| Formula | Symmetry | Method | Remark | Result |
|---|---|---|---|---|
| Fm-3m LiCl(100) on Fddd RuAl2(101) | - | r2SCAN+rVV10 with HSE06 band edges | - | VBM of LiCl relative to RuAl2 -3.85 eV; CBM of LiCl relative to RuAl2 3.45 eV |
| film of hexagonal Zr (0001) on zinc-blende AlSb (111)B, fit 2 | - | r2SCAN+rVV10 | - | shortest interatomic distance across the interface 2.84 angstrom; interface dipole potential -0.873 eV |
| Fm-3m Au(100) on Pmna PdP2O6(010) | - | r2SCAN+rVV10 | - | shortest interatomic distance across the interface 2.32 angstrom |
| CaCdHf2O6 | Pmc21 | r²SCAN | - | formation enthalpy -3.21 eV per atom |
| film of cubic AlP (110) on tetragonal CuAlS2 (101) | - | r2SCAN+rVV10 | - | work of separation per unit area 0.712 J m⁻²; shortest interatomic distance across the interface 2.16 angstrom; interface dipole potential -0.284 eV |
| orthorhombic PbZrO3 (001)/monoclinic Li3TaO4 (001) interface | - | r2SCAN+rVV10 with HSE06 band edges | - | VBM of PbZrO3 relative to Li3TaO4 1.01 eV; CBM of PbZrO3 relative to Li3TaO4 -1.61 eV |
| cubic CoSi2 (111) on a hexagonal BN (0001) substrate | - | r2SCAN+rVV10 with HSE06 band edges | this method failed a lab check: a barrier's change between two metals on one substrate | n-type SBH 3.67 eV; p-type SBH 1.85 eV |
| film of hexagonal MoSe2 (0001) on rhombohedral Al2O3 (0001) | - | r2SCAN+rVV10 | - | work of separation per unit area 0.477 J m⁻²; shortest interatomic distance across the interface 2.80 angstrom; interface dipole potential -0.379 eV |